Simulation summary

Task: estimate the DFT (PBEsol) result for the band of the antisymmetric deformation of CH3 bonded to O (2 modes per cell) at the reacting site after the step O-HfCl3* + MeOH → O-HfCl2(OMe)* + HCl (earlier: HfCl4 binds at O-H and loses Cl as HCl) on α-cristobalite SiO2(101) slab bearing 4.9 single silanols (≡Si-OH) per square nanometer of surface (1.6 nm² surface cell) (remark: not checked against measurements; the product may have lower forms; rough, from few k-points).
Answer: infrared intensity (per cell, summed over both in-plane directions) 11 km/mol